Q: What does rVV10 give for a neutral Se vacancy defect (Vac_Se) (site 5 of 5) in ordered Sn0.8Ge0.2Se2 [P-3m1] (45 atoms/cell)?
A: The electronic density of states near the Fermi level (within about 0.4 eV) is 0.284 states/eV per atom.

Q: What does rev-vdW-DF2 give for an O atom occupying a N lattice site (O_N) (site 2 of 4) in Hf6TiN7 [R-3m] (4.76% O-doped)?
A: The electronic density of states near the Fermi level (within about 0.4 eV) is 0.327 states/eV per atom.

Task: estimate the MN15-L result for Cr2C [I4/mcm].
Answer: electronic density of states near the Fermi level (within about 0.4 eV) 0.769 states/eV per atom

Q: What does DFT-HSE06 give for a neutral Hf vacancy in Hf2ZrInC [P4/mmm] (30-atom cell)?
A: The electronic density of states near the Fermi level (within about 0.4 eV) is 0.390 states/eV per atom.

Task: estimate the DFT-HSE06 result for a neutral Au vacancy (4-fold site) in Y2PdAu3Ga4 [P-4m2] (30-atom cell).
Answer: electronic density of states near the Fermi level (within about 0.4 eV) 0.357 states/eV per atom

Task: estimate the HSE12s result for HfTa2MoC3 [Cm].
Answer: electronic density of states near the Fermi level (within about 0.4 eV) 0.177 states/eV per atom

Q: What does DFT-PBEsol give for Mn substituting for Ni (site 1 of 2) in HfMoNi6 [P-6m2] (1 in 18)?
A: The electronic density of states near the Fermi level (within about 0.4 eV) is 0.770 states/eV per atom.

Task: estimate the HISS result for a neutral native C interstitial (C_i) in ordered Hf0.5Ti1.5C [P63/mmc] (48 atoms/cell) (remark: doubtful: the cells may differ in a second way, such as a distortion that only some of them made, so their differences needn't come from the stated change).
Answer: electronic density of states near the Fermi level (within about 0.4 eV) 0.354 states/eV per atom

Q: What does DFT (LDA) give for InSb4Te7 [P-3m1]?
A: The electronic density of states near the Fermi level (within about 0.4 eV) is 0.262 states/eV per atom.

Q: What does DFT-PBEsol give for L21 ScPd2Al?
A: The electronic density of states near the Fermi level (within about 0.4 eV) is 0.510 states/eV per atom.

Task: estimate the DFT-PBEsol result for a P atom occupying a S lattice site (P_S) (site 2 of 2) in MnCr2GeS6 [R3] (1 of 18 replaced).
Answer: electronic density of states near the Fermi level (within about 0.4 eV) 0.441 states/eV per atom, electron spin polarization in an energy window around EF -55.25 %, net spin magnetisation per cell 22.06 μ_B and maximum site-projected spin moment 2.514 μ_B

Q: What does BEEF-vdW give for a neutral Ta vacancy defect (Vac_Ta) in Mg5Ta3N8 [R-3m] (32 atoms/cell)?
A: The electronic density of states near the Fermi level (within about 0.4 eV) is 0.306 states/eV per atom.

Task: estimate the BLYP result for a neutral Sr vacancy defect (Vac_Sr) in SrTa3O6 [R3m] (50 atoms/cell).
Answer: electronic density of states near the Fermi level (within about 0.4 eV) 0.416 states/eV per atom

Q: What does HISS give for a Cu atom occupying a Co lattice site (Cu_Co) in CoPd5 [R32] (1 of 4 replaced)?
A: The electronic density of states near the Fermi level (within about 0.4 eV) is 0.451 states/eV per atom, the electron spin polarization in an energy window around EF is -53.64 %, the net spin magnetisation per cell is 12.97 μ_B and the maximum site-projected spin moment is 2.699 μ_B.

Task: estimate the DFT-PBEsol result for Zr5TaCoGa2 [Cm] (close dopant pair).
Answer: electronic density of states near the Fermi level (within about 0.4 eV) 0.963 states/eV per atom and pair interaction energy (negative = attractive) 0.323 eV

Q: What does DFT-r2SCAN give for Mg15CuSi8 [Cm]?
A: The electronic density of states near the Fermi level (within about 0.4 eV) is 0.216 states/eV per atom.